Computed values

Li2CoO2F (space group P-3m1, no. 164) by r2SCAN+U → density ρ 4.31 g cm⁻³, E_compound − E_competing phases 0 meV atom⁻¹
LiScTe2 (space group P-3m1, no. 164) by r2SCAN → clamped-ion dielectric permittivity ε(∞) 9.71
TiRhP (space group Pnma) by r2SCAN, from the Fermi surface → average plasma frequency ωp 1.12 eV
scandium difluoride (space group P-3m1, no. 164) by r2SCAN+rVV10 → heat of formation -3.44 eV/atom